Calculated properties

crystal & symmetry & case & functional & remark & result \\
\hline
12-cation-layer unsupported (100) slab of anatase TiO2 (space group I41/amd) & - & clean slab & r²SCAN+rVV10 & not checked against measurements & mean cation Bader charge in cation layer 1 (counted from the face with the higher vacuum level) 2.28 e; mean cation Bader charge in cation layer 2 (counted from the face with the higher vacuum level) 2.33 e; mean cation Bader charge in cation layer 3 (counted from the face with the higher vacuum level) 2.36 e; mean cation Bader charge in cation layer 4 (counted from the face with the higher vacuum level) 2.36 e; mean cation Bader charge in cation layer 5 (counted from the face with the higher vacuum level) 2.36 e; mean cation Bader charge in cation layer 6 (counted from the face with the higher vacuum level) 2.36 e \\
Si dangling bond (backed by two N and one O) near the interface of SiO2 on Si3N4 & - & 0.7 Å into the amorphous Si3N4 from interface 2, Fermi level at the VBM of amorphous Si3N4, against H2 molecules & HSE06 & one site in one model; not checked against measurements & formation energy from the H-passivated site (charge 0) 1.76 eV; formation energy from the H-passivated site (charge -1) 4.13 eV \\
clean monoclinic HfO2(-111) slab & - & Zn atom (bonded to 2 C, and to 2 O of the surface) of intact adsorbed ZnEt2, coverage = 0.76/nm2 & PBEsol ΔSCF on r²SCAN+rVV10 geometries & not checked against measurements & core-level Zn 2p3/2 binding-energy shift (relative to Zn bonded to 2 C in gaseous ZnEt2) -2.02 eV \\
gas-phase abstraction Ru(dmbd)(CO)3 + CH3 → Ru(CH3C(CH2)C(CH2)CH2)(CO)3 + CH4 & - & dmbd: 2,3-dimethylbutadiene & ωB97X-D3(BJ) & - & Hirshfeld charge on the Ru in the first product 0.29 e; C-H distance (new bond in the second product) 1.10 Å; C-H Mayer bond order (new bond in the second product) 1.00; Hirshfeld charge on the C in the second product -0.17 e \\
O_i defect in amorphous In-Ga-Zn oxide, cation ratio In:Ga:Zn = 1:4:1 & - & at a site where it rests at charge 0 as a peroxide ion, with O bonded to Ga at 2.03 Å, Ga at 2.10 Å, and O bonded to Zn at 2.03 Å, In at 2.17 Å, In at 2.25 Å & HSE06 & a learned potential made the glass; not checked against measurements, and a related check on crystals missed; one site in one model & transition level above valence band (0/-2) 1.51 eV \\
parallel bilayer of ZrSe2 sliding from AbC AbC to AbC BcA stacking & - & stacking sequence read from the bottom up, capital letters denote anions & LDA & not checked against measurements; rough, as the gap is nearly or fully closed & sliding barrier (out of AbC AbC stacking) 57.19 meV per unit cell; sliding barrier per area (out of AbC AbC stacking) 4.800 meV/Å²; sliding barrier (out of AbC BcA stacking) 0.35 meV per unit cell; peak interlayer shear stress (out of AbC AbC stacking) 751 MPa \\
vapor-phase ligand metathesis of Al(C2H5)3 with Al(CH3)3 giving Al(C2H5)2(CH3) and Al(C2H5)(CH3)2 & - & - & ωB97X-D3(BJ) & - & Al-C distance (new bond in the first product) 1.96 Å; Al-C Mayer bond order (new bond in the first product) 1.08; Hirshfeld charge on the Al in the first product 0.58 e; Al-C distance (new bond in the second product) 1.96 Å; Al-C Mayer bond order (new bond in the second product) 1.01; Hirshfeld charge on the Al in the second product 0.58 e \\
polar orthorhombic (Pca21) HfO2 with C on 3.12% of the cation sites & - & σ = 0, one Hf31CO64 SQS supercell, coherent polarization reversal with polar/spacer layer exchange & LDA & not checked against measurements & energy of the reversed state relative to the start, with the dopants left in place 67.9 meV per formula unit; spontaneous polarization (half the charge switched along c) 50.9 μC/cm² \\
the reaction O2* → 2 O* on Ru(10-15) precovered with 5.9 C2H5 per nm² & - & 1.35 nm² cell & harmonic transition-state theory on rev-vdW-DF2 & this method missed its lab check on clean surfaces' barriers; the layer rearranges into a lower form than its reference; the layer has a lower arrangement that the search missed; the layer rearranges into a higher form than its reference, and a lower one may exist; the search may have missed a lower arrangement of the layer & log10 of the backward rate constant in s⁻¹ (300 °C, per site at unit coverages) -17.6 \\
CH3CHC adsorbed on the ScSi (010) face terminated by scandium and silicon (c axis shortest, b axis longest) & - & - & rev-vdW-DF2 & - & net Bader charge on the adsorbate -2.05 e; work function change on adsorption (one adsorbate per 1.16 nm²) 0.09 eV; highest harmonic wavenumber of the adsorbate 2986 cm-1 \\
the aqueous cleavage of the Si-N bond of Si(NH2)F2-N(SiH3)2 (a cluster model of silicon nitride) by F⁻ & - & 3 further explicit waters, etchant at 1 mol/L, associative path & ωB97M-V/SMD//B3LYP-D4 & this method missed its lab check & electronic energy of the third intermediate relative to the separated reactants (adduct) -67.6 kJ/mol; electronic energy of the fourth transition state relative to the separated reactants (Si-N breaks and H transfer) -52.5 kJ/mol; electronic energy of the product complex relative to the separated reactants -113.2 kJ/mol \\
gas-phase dissociative ionization e⁻ + ZnMeF → ZnF⁺ + CH3 + 2 e⁻ & - & - & ωB97M-V//ωB97X-D3(BJ) & not checked against measurements & thermochemical threshold energy at 0 K 12.67 eV \\
interstitial O near the interface of SiO2 on Si(001) under 1.5% biaxial compression & - & 8.1 Å into the Si from interface 1, bonded to 2 Si at charge 0, Fermi level at the VBM of Si, against O2 molecules & HISS & one site in one model; not converged with the cell's size; not checked against measurements & formation energy (charge 0) -2.94 eV \\
W((CH3)3CN)2(N(CH3)2)2 adsorbed on W(110) & - & - & optB88-vdW//rev-vdW-DF2 & the same calculation in rev-vdW-DF2 missed its lab check & adsorption energy (negative if bound) -4.61 eV; formation energy (against W(s), CH4(g), NH3(g) and H2(g)) 5.07 eV \\
two-atom system of uncharged Ne and Cs in free space & - & lowest state found, head-on (180° c.m. scattering), c.m. energies & scalar-relativistic CCSD(T) & not checked against measurements & distance of closest approach (at 1000 eV) 0.511 Å \\
polar Pca2₁ phase of HfO2 with 3.12 cat.% Al and F on 1.56% of anion sites & - & zero stress, one Hf31AlO63F SQS supercell, coherent switching path through the t-phase & GGA-PBEsol & not checked against measurements; the tetragonal structure is distorted & switching barrier 71.9 meV per formula unit; energy of the reversed state relative to the start, with the dopants left in place 8.2 meV per formula unit; spontaneous polarization (half the charge switched along c) 51.3 μC/cm² \\
FE o-phase HfO2 (Pca2_1) containing clusters of adjacent substitutional Al atoms (12.5% of cations) and compensating O vacancies (3.12% of O sites) & - & at zero stress, Hf28Al4O62 supercell without domain walls, tensor axes: 1 long axis, 3 along P (P = 0 in fluorite) & r²SCAN & not checked against measurements & elastic constant C44 91 GPa; elastic constant C55 62 GPa; elastic constant C66 114 GPa \\
amorphous In-Zn oxide (In:Zn = 1:5) & - & O atom (bonded to 4 Zn; 3.30 Å from the defect) at interstitial H (charge -1; as a hydroxyl; nearest metals Zn at 2.4 Å, Zn at 2.4 Å, Zn at 2.6 Å, Zn at 2.8 Å and Zn at 2.9 Å) & r²SCAN & not checked against measurements; a learned potential made the glass; it may ionize in a larger cell; metals trap two of the electrons, and in HSE06 such forms are almost never as stable as charge +1; includes a lasting rearrangement of the glass; without the cell's charged background, about 0.2 eV higher per unit of positive charge; with the core hole its sign may differ & initial-state O 1s binding-energy shift (relative to its element's mean in the defect-free film) 0.39 eV; initial-state O 1s binding-energy shift (relative to the same atom without the defect) 0.25 eV \\
gaseous ZrS2⁺ & - & doublet, cation of: zirconium disulfide & ωB97X-D3(BJ) & - & zero-point energy 0.066 eV \\
Ga2O3 (amorphous) & - & O atom (bonded to 3 Ga; 2.20 Å from the defect) at an O vacancy holding two H (charge +2; as one H on metal and a hydroxyl; the missing O was bonded to 4 Ga; nearest metals Ga at 1.8 Å, Ga at 2.1 Å, Ga at 2.2 Å, Ga at 2.4 Å and Ga at 3.3 Å) & r²SCAN & such values missed their lab check; a learned potential made the glass & quadrupole coupling C_Q of ¹⁷O 4.93 MHz; field-gradient asymmetry η 0.35 \\
a free-standing (-101) film of 8 cation layers cut from monoclinic (P21/c) Hf0.5Zr0.5O2 & - & Hf and Zr in alternate planes, 2×1 cell, bare & r²SCAN+rVV10 & not checked against measurements & mean bond length in cation layer 1 (counted from the surface, mean of both faces) 2.036 Å; mean bond length in cation layer 2 (counted from the surface, mean of both faces) 2.132 Å; mean bond length in cation layer 3 (counted from the surface, mean of both faces) 2.154 Å; mean bond length in cation layer 4 (counted from the surface, mean of both faces) 2.133 Å \\
zinc-blende GaAs & F-43m & B on Ga's site next to a vacancy of Ga, charge -3, atom: B with 4 As at 2.13 to 2.19 Å, part of the defect & r²SCAN ΔSCF & such values missed their lab check, which had only other elements; one k-point can split like atoms by about 0.3 eV & core-level B 1s binding-energy shift (relative to B on Ga's site at charge 0) -0.92 eV; initial-state part of the B 1s shift (relative to B on Ga's site at charge 0) -0.94 eV; final-state (screening) part of the B 1s shift (relative to B on Ga's site at charge 0) 0.02 eV \\
the aqueous cleavage of the Si-Br bond of Si(SiH3)3-Br (a cluster model of silicon after a halogen's etch) by acid hydrolysis with H3O⁺ & - & 3 further explicit waters, etchant at 1 mol/L, associative path & LC-ωPBE-D3(BJ)/SMD//B3LYP-D4 & this method missed its lab check; probably too high, as the hydronium must stay beside the bond & Gibbs energy of the intermediate relative to the separated reactants (adduct, 25 °C) 63.0 kJ/mol; Gibbs energy of the product complex relative to the separated reactants (25 °C) 64.1 kJ/mol \\
Si–O bond cleavage in Si(OSiH3)3-OH (SiO2 cluster model) by two HF molecules in aqueous solution & - & associative route in 1 M pre-associated etchant with 3 extra explicit solvent waters & r²SCAN-D4/SMD//B3LYP-D4 & this method missed its lab check & Gibbs energy of the product complex relative to the separated reactants (25 °C) 8.4 kJ/mol \\
CH3CH(CH3)NCH2/NiAl(110) with mixed Al/Ni termination & - & - & optB88-vdW//rev-vdW-DF2 & the same calculation in rev-vdW-DF2 missed its lab check & adsorption energy (negative if bound) -1.29 eV; formation energy (against CH4(g), NH3(g) and H2(g)) 2.82 eV \\
polar Pca2₁ phase of Hf0.5Zr0.5O2 with 3.12 cat.% Gd and F on 1.56% of anion sites & - & stress-free, one Zr16Hf15GdO63F SQS, homogeneous ferroelectric reversal, oxygen shifting across the cation planes via the Pbcm phase & r²SCAN & not checked against measurements & switching barrier 156.0 meV per formula unit; energy of the reversed state relative to the start, with the dopants left in place 0.5 meV per formula unit; spontaneous polarization (half the charge switched along c) 67.5 μC/cm² \\
AlN (aluminium nitride) & P6_3mc & Bi substituting for N at the I1 intrinsic stacking fault on (0001), in the q = 0 charge state & HSE06 on r²SCAN geometries & not checked against measurements & segregation energy (on the site nearest the fault plane, negative if bound) -0.341 eV \\
SiF2I2 adsorbed on Si-terminated MnP-type RhSi(011) (axes b < a < c) & - & - & r²SCAN+rVV10//rev-vdW-DF2 & the same calculation in rev-vdW-DF2 missed its lab check & adsorption energy (negative if bound) -0.73 eV; formation energy (against HF(g), SiH4(g), HI(g) and H2(g)) -4.72 eV \\
interstitial H2 molecule in 1:1:2 amorphous In-Ga-Zn oxide (ratio In:Ga:Zn) & - & mean over sites next to voids & r²SCAN + transition-state theory & a learned potential made the glass; not checked against measurements & log10 of the lowest-barrier hop's rate per second (charge 0, from H2 to one H on metal and a hydroxyl, at 100 °C) 5.7; log10 of the lowest-barrier hop's rate per second (charge 0, from H2 to one H on metal and a hydroxyl, at 250 °C) 7.4; log10 of the lowest-barrier hop's rate per second (charge 0, from H2 to one H on metal and a hydroxyl, at 400 °C) 8.4 \\
gaseous MoBr5 & - & name: molybdenum pentabromide & ωB97M-V//ωB97X-D3(BJ) & - & Mo 4d share of the extra electron's orbital in the relaxed anion 64 %; Br 4p share of the extra electron's orbital in the relaxed anion 34 %; root-mean-square radius of the extra electron's orbital in the relaxed anion 1.8 Å \\
pristine Mo(110) & - & Hf atom (bonded to 4 N, and to Mo of the surface) of intact adsorbed Hf(NMe2)4, coverage = 0.89/nm2 & RPBE ΔSCF on r²SCAN+rVV10 geometries & its lab check passed, but had no case like this; its calibration, in a metal, may not carry over; less sure for a transition metal in a compound & core-level Hf 4f7/2 binding energy (from the Fermi level, calibrated to one measured line) 15.01 eV \\
adlayer of CH2CHCH2 on Si-terminated IrSi(011) (axes b < a < c) & - & surface cell area 1.57 nm² & RPBE//rev-vdW-DF2 & not checked against measurements & mean formation energy per adsorbate (0.6 per nm², against CH4(g) and H2(g)) 2.93 eV; mean formation energy per adsorbate (7.6 per nm², against CH4(g) and H2(g)) 4.30 eV \\